Q: What does DFT-r2SCAN give for CaSc2O4 (Cmcm)?
A: The computed energy gap is 3.32 eV.

Task: estimate the sX-LDA result for PdKO6Br (No. 149).
Answer: computed energy gap 3.32 eV

Task: estimate the DFT-PBEsol result for Ni6GeAs (P4/mmm).
Answer: computed energy gap 0.00 eV

Q: What does DFT-r2SCAN give for Al3Ga4P3Sb4 (No. 160)?
A: The computed energy gap is 0.00 eV.